Compound, Symmetry, Case, Functional, Remark, Result
wurtzite GaN, P63mc, "Ca on Ga's site next to a vacancy of N, charge +1, spin 1/2, about Cs symmetry, nucleus: Ca with 3 N at 2.21 to 2.25 Å, part of the defect, 3.21 Å from the atom with the most spin", HSE06, -, ⁴³Ca nuclear quadrupole coupling constant -3.11 MHz; asymmetry of the EFG tensor 0.08; integrated spin magnetization in the atom's Voronoi volume 0.133 electrons; local s-channel spin population (PAW-sphere projection) 0.018 electrons; net p-electron spin within the atom's projector augmented-wave sphere 0.009 electrons; d-orbital spin population in the atom's PAW sphere 0.019 electrons
one Ta adatom on monolayer WSe2 stretched biaxially by 1.5%, -, -, r²SCAN+rVV10, "this method missed its lab check on metal adatoms; the adatom is metastable, as it's lower once it enters or rearranges the surface", energy change on adsorbing an isolated atom on the surface (negative if bound) -2.061 eV
WSi2, "I4/mmm, tetragonal", "P_i center, under 1 bar each of PH3 and H2, if no compound forms", PBEsol on rescaled r²SCAN geometries, not checked against measurements, log10 of the phosphorus solubility (atoms per host atom) at 100 °C -83.3; log10 of the phosphorus solubility (atoms per host atom) at 400 °C -45.8; log10 of the phosphorus solubility (atoms per host atom) at 800 °C -28.3
amorphous InGaZnO_x (In/Ga/Zn molar ratio 5/1/3), -, "Zn atom (bonded to 5 O; 3.35 Å from the defect) at interstitial H (charge -1; as H on metal; nearest metals Zn at 1.7 Å, In at 1.9 Å, Zn at 2.5 Å, Ga at 2.9 Å and In at 3.2 Å)", r2SCAN, "not checked against measurements; a learned potential made the glass; usually not the lowest form at this charge; without the cell's charged background, about 0.2 eV higher per unit of positive charge; with the core hole its sign may differ", initial-state Zn 1s binding energy relative to the average for zinc in the defect-free film -0.12 eV; initial-state ΔBE(Zn 1s) vs. the same atom without the defect -0.08 eV
β-Ga2O3, -, "S_O–Va_Ga, on the Ga site with 4 O neighbours at a mean 1.84 Å and the O site with 3 Ga neighbours at a mean 1.91 Å, net spin 0 μB at charge -1 and 1 μB at charge -2, in a metastable form at charge -1", HISS, "the same atoms are lower as another defect; a lower electronic state was found; one charge is never the lowest (negative U); one vibration describes it poorly; the host also self-traps holes; from an extrapolated curve; such barriers missed their lab check, and real ones can be far lower", hole capture barrier from Marcus theory (initial charge state -2) 0.00 eV
pristine Pd(111), -, "Ru atom (bonded to 4 O) of intact adsorbed RuO4, coverage 0.95 per nm²", PBEsol ΔSCF on r²SCAN+rVV10 geometries, not checked against measurements; less sure for a transition metal in a compound, XPS chemical shift of Ru 3d5/2 vs. Ru bonded to 4 O in RuO4(g) (adsorbate-free surface work function added) -6.68 eV
Zr–O bond cleavage in Zr(OH)3-OZr(OH)3 (a cluster model of ZrO2) by H2PO4⁻ in aqueous solution, -, "3 further explicit waters, etchant at 1 mol/L, a path on which the metal first binds the new group", ωB97M-V/SMD//B3LYP-D4, "this method missed its lab check; the metal has fewer neighbors than in many solids, so may react far more easily than its film; the metal may hold too few waters; ωB97M-V's barriers on metals are below measured ones; forms with a further bridge, which can be much lower, were left out", "overall free-energy barrier ΔG‡ (25 °C, largest climb from the reactants or any earlier minimum) 46.2 kJ mol⁻¹; lg(k/s⁻¹) per bond from Eyring theory at 25 °C and c(etchant) = 1 mol/L 4.7"
C adsorbed on Si/Ti-terminated TiSi(210), -, "axes b < c < a, 1.0 C atoms/nm², most stable site", rev-vdW-DF2, -, C height above the topmost atoms of the clean surface -0.32 Å; C–Si nearest-neighbour distance 1.83 Å; C–Ti nearest-neighbour distance 1.94 Å; partial charge on C from Bader analysis -2.16 e
sapphire (Al2O3), -, "Ni_Al center, net spin 2 μB at charge -1 and 1 μB at charge -2", HISS, such values missed their lab check, "lattice relaxation energy in charge state -1, starting from the relaxed structure of charge state -2 1.62 eV; mean number of phonons emitted (Huang–Rhys factor) on relaxing in charge state -1 from the charge -2 geometry 31; ħΩ (charge -1, -1/-2 configuration coordinate) 44 meV; lattice relaxation energy in charge state -2, starting from the relaxed structure of charge state -1 1.50 eV; mean number of phonons emitted (Huang–Rhys factor) on relaxing in charge state -2 from the charge -1 geometry 33; ħΩ (charge -2, -1/-2 configuration coordinate) 37 meV"
bixbyite Y2O3, -, "vanadium incorporated on the yttrium sublattice, on the Y site with 6 O neighbours at a mean 2.28 Å, net spin 1 μB at charge +3 and 0 μB at charge +2", DD-r²SCAN, "the host also self-traps holes; such barriers missed their lab check, and real ones can be far lower", classical barrier for hole capture at charge state +2 (configuration-coordinate diagram) 0.02 eV; hole capture barrier from Marcus theory (initial charge state +2) 0.02 eV
"hydroxylated α-cristobalite SiO2(101) (single silanols, 4.9 OH/nm²)", -, "band of the antisymmetric C-H stretch of CH3 bonded to C (2 modes per cell) at the reacting site before the step O-Ru(EtCp)* + N2H4 → O-Ru(NHNH2)* + EtCpH (earlier: Ru(EtCp)(dmpd) binds at O-H and loses dmpd as Hdmpd; dmpd = 2,4-dimethylpentadienyl), 1.6 nm² cell", rev-vdW-DF2, not checked against measurements, surface-normal component of the infrared intensity per cell 15 km/mol
initially bare 4H-SiC(11-20) after adsorption of 7.5 H per nm², -, 1.07 nm² cell, HSE06//r²SCAN+rVV10, r2SCAN+rVV10 missed its lab check on level shifts, "E_vac(modified) − E_vac(unmodified), each relative to the potential deep in the slab -0.55 eV"
gas-phase dissociative ionization e⁻ + MgCp(tBu) → MgCp⁺ + tBu + 2 e⁻, -, -, B2GP-PLYP-D3(BJ)//ωB97X-D3(BJ), not checked against measurements, thermochemical threshold at 0 K 8.66 eV
Si, "Fd-3m, cubic", "vacancy-type Frank partial with interstitial B at its core,, Burgers vector 1/3⟨111⟩, line along ⟨110⟩, fault plane (111), core structure: 5/7 ring, with every atom fourfold, one defect per 15.4 Å of line", dielectric-dependent r²SCAN hybrid on r²SCAN geometries, the same calculation in r2SCAN missed its lab check, "binding energy to the dislocation (positive = attractive) for a mid-gap Fermi level, charge state -1 at the core and +1 in the bulk 2.37 eV"
zircon-type ZrSiO4, -, "P_Si–Va_Zr, charge 0, spin 1/2, about C1 symmetry, nucleus: P with 4 O at 1.50 to 1.57 Å, part of the defect, 3.28 Å from the atom with the most spin", r²SCAN on HSE06 geometries, this charge is never the stable one; the isotropic part lacks core polarization, ³¹P Fermi contact hyperfine constant -1.88 MHz; ³¹P anisotropic hyperfine coupling constant b (A∥ = a + 2b) 0.67 MHz
polar orthorhombic Hf0.5Zr0.5O2 (space group Pca2_1) with 6.25% of the cations replaced by Ca and 12.5% by Ta, -, "stress-free, one quasi-random Hf13Zr13Ta4Ca2O64 cell, lowest unconstrained path found for polarization reversal in 32 formula units", PBEsol, not checked against measurements, polarization switching barrier 38.3 meV per formula unit